Computed values

HSE06-D3(BJ)//r²SCAN+rVV10 run on amorphous SiO2 with 4.1 OH/nm², reaction O-H* + MoCl5 → O-MoCl4* + HCl at a full inhibitor layer of butylphosphonic acid (bound by BuPO3H2 + OH* → PC4H10O3* + H2O; 3.4 per nm²), less one molecule per cell,, 1.45 nm² cell (remark: not checked against measurements; from a constrained structure, not a true saddle; one patch of a glass that a learned potential made; the slab has a lower form) finished: transition-state energy (relative to the separated reactants) = 0.25 eV, activation barrier (from the adsorbed state) = 2.08 eV, shift of the transition-state energy by the inhibitor (inhibited less uninhibited surface, each at its best site) = 0.76 eV